DFT results

formula	symmetry	case	theory	remark	result	experiment
Ru2PtNi(0 1 0)	C2/m, No. 12	5.4 Å slab	GGA-PBE	-	mean distance to the nearest neighbour 2.501 Å; distance between the film's outermost nuclei 3.833 Å; shortest distance between two atoms 2.478 Å	-
Hf2P3I3	Pm	sheet, 2 layers	GGA-PBE	doubtful	work function 4.14 eV	-
SrHf5(1 1 0)	P2/m, No. 10	5.6 Å slab	GGA-PBEsol	-	density of states within about 0.2 eV of the Fermi level 1.201 states/eV per atom	-
NiZnSn2	P-3m1, No. 164	biaxially strained by -2% in the (0001) plane	GGA-PBE	-	density of states within about 0.4 eV of the Fermi level 0.401 states/eV per atom	-
RuIr	R-3m	(11-20) surface, 5.4 Å film	GGA-PBE	doubtful: it includes the strain energy of another functional's geometry	surface energy 2.98 J/m2	-
Sr2FeO3Cl(1 0 0)	P4/nmm, No. 129	3.9 Å slab	HSEsol	not the ground state; doubtful: differences from other cells or methods may come from unequal k-meshes, smearings or other settings	largest spin moment on one atom 3.731 μB	-
rhombohedral Bi(0001)	R-3m, No. 166	11.6 Å slab	GGA-PBEsol	-	surface energy 0.29 J/m2	Bi (phase not stated): mean surface energy 0.5 J/m² (513 K)
AuNiPdSn(11-20)	P3m1, No. 156	6.0 Å slab	GGA-PBEsol	-	work function 4.65 eV	-